{"formula": "tetragonal Zn₄BeS₅", "sg": "I4̄m2", "case": "S antisite on the Zn site, Wyckoff site 4e at 0, 0, 0.41, growth conditions giving the lowest defect formation energy", "xc": "r2SCAN with HSE06 band edges", "formation energy ΔE_f with the Fermi level at the center of the bandgap [eV]": 2.47}
{"formula": "monoclinic Hg(NO₃)(OH) (mercury(II) hydroxide nitrate)", "sg": "P2₁/c", "case": "interstitial Li atom, in equilibrium with the host's decomposition products", "xc": "r2SCAN+rVV10 with HSE06 band edges", "remark": "further charges may be stable", "formation energy ΔE_f with the Fermi level at the center of the bandgap [eV]": 0.83}
{"formula": "monoclinic BaMg₃TiN₄", "sg": "Cm", "case": "N vacancy defect, 2a site (0.62, 0, 0.37), most favorable growth conditions for the defect", "xc": "r2SCAN with HSE06 band edges", "remark": "further charges may be stable", "formation energy ΔE_f with the Fermi level at the center of the bandgap [eV]": 0.79}
{"formula": "ZnAl10O16", "sg": "R3m", "case": "Mg on Al's site, site 3a at 0 0 0.62, in the growth that favours it most", "xc": "r2SCAN with HSE06 band edges", "remark": "further charges may be stable", "formation energy ΔE_f with the Fermi level at the center of the bandgap [eV]": -1.00}
{"formula": "chalcopyrite MgSnP₂", "case": "Mg-site Al, growth conditions giving the lowest defect formation energy", "xc": "r2SCAN with HSE06 band edges", "formation energy ΔE_f with the Fermi level at the center of the bandgap [eV]": 0.25}
{"formula": "monoclinic Al₇BN₈", "sg": "Cm", "case": "Al-site As, Wyckoff position 4b at (0.34, 0.24, 0.17), most favourable chemical potential limit for the defect", "xc": "r2SCAN with HSE06 band edges", "remark": "further charges may be stable", "formation energy ΔE_f with the Fermi level at the center of the bandgap [eV]": 2.54}
{"formula": "tetragonal MgZn₃S₄", "sg": "I4̄2m", "case": "S vacancy defect, growth conditions giving the lowest defect formation energy", "xc": "r2SCAN with HSE06 band edges", "formation energy ΔE_f with the Fermi level at the center of the bandgap [eV]": 2.20}
{"formula": "barylite-1O (BaBe₂Si₂O₇)", "case": "Be vacancy defect, growth conditions giving the lowest defect formation energy", "xc": "r2SCAN with HSE06 band edges", "remark": "further charges may be stable", "formation energy ΔE_f with the Fermi level at the center of the bandgap [eV]": 0.95}
{"formula": "monoclinic La₂Zr₂O₇ (lanthanum zirconium oxide)", "sg": "C2/m", "case": "O-site N, 4i site at (0.44, 0, 0.72), under the growth conditions most favorable for the defect", "xc": "r2SCAN with HSE06 band edges", "formation energy ΔE_f with the Fermi level at the center of the bandgap [eV]": 1.55}
{"formula": "tetragonal AgCd₂GaS₄", "sg": "I4̄2m", "case": "interstitial H atom, growth conditions giving the lowest defect formation energy", "xc": "r2SCAN with HSE06 band edges", "formation energy ΔE_f with the Fermi level at the center of the bandgap [eV]": 1.15}
{"formula": "orthorhombic CdSiAsP", "sg": "I2₁2₁2₁", "case": "Cd-site In, growth conditions giving the lowest defect formation energy", "xc": "r2SCAN with HSE06 band edges", "formation energy ΔE_f with the Fermi level at the center of the bandgap [eV]": 0.37}
{"formula": "Mg4TeSe3", "sg": "R3m", "case": "F on Se's site, site 3a at 0 0 0.81, in the growth that favours it most", "xc": "r2SCAN+rVV10 with HSE06 band edges", "formation energy ΔE_f with the Fermi level at the center of the bandgap [eV]": 1.47}
{"formula": "tetragonal CaCu₂O₄", "sg": "I4₁/a", "case": "Cu vacancy defect, in equilibrium with the host's decomposition products", "xc": "r2SCAN with HSE06 band edges", "remark": "further charges may be stable", "formation energy ΔE_f with the Fermi level at the center of the bandgap [eV]": 3.14}
{"formula": "Sr2ZnBiP", "sg": "P21/m", "case": "interstitial H, in the growth that favours it most", "xc": "r2SCAN+rVV10 with HSE06 band edges", "formation energy ΔE_f with the Fermi level at the center of the bandgap [eV]": 0.56}
{"formula": "InGaN2", "sg": "Pmc21", "case": "interstitial Ga, in equilibrium with the phases into which the crystal would decompose", "xc": "r2SCAN with HSE06 band edges", "remark": "further charges may be stable", "formation energy ΔE_f with the Fermi level at the center of the bandgap [eV]": 3.57}
{"formula": "La2AgP2O", "sg": "C2/m", "case": "Ag vacancy, in the growth that favours it most", "xc": "r2SCAN with HSE06 band edges", "formation energy ΔE_f with the Fermi level at the center of the bandgap [eV]": 0.47}
{"formula": "olivine-type Mg₂SiSe₄", "case": "Se self-interstitial, growth conditions giving the lowest defect formation energy", "xc": "r2SCAN with HSE06 band edges", "formation energy ΔE_f with the Fermi level at the center of the bandgap [eV]": 1.64}
{"formula": "CuAu-ordered InGaP₂", "case": "In antisite on the Ga site, growth conditions giving the lowest defect formation energy", "xc": "r2SCAN with HSE06 band edges", "formation energy ΔE_f with the Fermi level at the center of the bandgap [eV]": -0.06}
{"formula": "monoclinic Cu₂HgSnSe₃S", "sg": "Cm", "case": "Cu-site Mg, growth conditions giving the lowest defect formation energy", "xc": "r2SCAN with HSE06 band edges", "formation energy ΔE_f with the Fermi level at the center of the bandgap [eV]": 0.25}
{"formula": "zinc-blende GaAs", "sg": "F-43m", "case": "Na on Ga's site, in the growth that favours it most", "xc": "r2SCAN with HSE06 band edges", "remark": "further charges may be stable", "formation energy ΔE_f with the Fermi level at the center of the bandgap [eV]": 2.19}
{"formula": "orthorhombic GaAl₄Sb₅", "sg": "Imm2", "case": "Ga antisite on the Al site, 4d site at (0, 0.4, 0.0), at the chemical potential limit giving the lowest defect formation energy", "xc": "r2SCAN+rVV10 with HSE06 band edges", "formation energy ΔE_f with the Fermi level at the center of the bandgap [eV]": 0.00}
{"formula": "α-NaFeO2-type SrHfN₂", "case": "N vacancy defect, growth conditions giving the lowest defect formation energy", "xc": "r2SCAN with HSE06 band edges", "remark": "further charges may be stable", "formation energy ΔE_f with the Fermi level at the center of the bandgap [eV]": -0.79}
{"formula": "hexagonal La₃AgSiS₇", "sg": "P6₃", "case": "S-site F, 6c site (0.12, 0.59, 0.77), most favorable growth conditions for this defect", "xc": "r2SCAN with HSE06 band edges", "formation energy ΔE_f with the Fermi level at the center of the bandgap [eV]": 0.80}
{"formula": "LiTaO2", "sg": "P63/mmc", "case": "Ta vacancy, in the growth that favours it most", "xc": "r2SCAN with HSE06 band edges", "formation energy ΔE_f with the Fermi level at the center of the bandgap [eV]": 1.59}
{"formula": "tetragonal InO (indium(II) oxide)", "sg": "I4/mmm", "case": "O-site N, growth conditions giving the lowest defect formation energy", "xc": "r2SCAN with HSE06 band edges", "remark": "further charges may be stable", "formation energy ΔE_f with the Fermi level at the center of the bandgap [eV]": 2.39}
{"formula": "hexagonal LiMg₄Os₂H₁₃", "sg": "P6₃/mmc", "case": "Os self-interstitial, in equilibrium with the host's decomposition products", "xc": "r2SCAN with HSE06 band edges", "formation energy ΔE_f with the Fermi level at the center of the bandgap [eV]": 3.08}
{"formula": "orthorhombic SrCa₃Te₄", "sg": "Cmmm", "case": "Te-site N, 4i site at (0, 0.25, 0), under the growth conditions most favorable for the defect", "xc": "r2SCAN+rVV10 with HSE06 band edges", "formation energy ΔE_f with the Fermi level at the center of the bandgap [eV]": 2.17}
{"formula": "cubic yttrium(III) oxide", "sg": "Ia3̄", "case": "O-site P, growth conditions giving the lowest defect formation energy", "xc": "r2SCAN with HSE06 band edges", "remark": "further charges may be stable", "formation energy ΔE_f with the Fermi level at the center of the bandgap [eV]": 2.84}
{"formula": "rhombohedral CaY₂ZrO₆", "sg": "R3", "case": "Y antisite on the Ca site, growth conditions giving the lowest defect formation energy", "xc": "r2SCAN with HSE06 band edges", "formation energy ΔE_f with the Fermi level at the center of the bandgap [eV]": -1.43}
{"formula": "CdZn2Te3", "sg": "Cc", "case": "Li on Zn's site, site 4a at 0.0 0.25 0.5, in the growth that favours it most", "xc": "r2SCAN+rVV10 with HSE06 band edges", "formation energy ΔE_f with the Fermi level at the center of the bandgap [eV]": -0.05}
{"formula": "monoclinic CaCdSn₂Se₄", "sg": "P2/m", "case": "Ca-site La, growth conditions giving the lowest defect formation energy", "xc": "r2SCAN+rVV10 with HSE06 band edges", "formation energy ΔE_f with the Fermi level at the center of the bandgap [eV]": 0.10}
{"formula": "orthorhombic KCa₄(BO₃)₃", "sg": "Ama2", "case": "Ca-site La, 4a site (0, 0, 0.47), most favorable growth conditions for the defect", "xc": "r2SCAN with HSE06 band edges", "remark": "further charges may be stable", "formation energy ΔE_f with the Fermi level at the center of the bandgap [eV]": -0.71}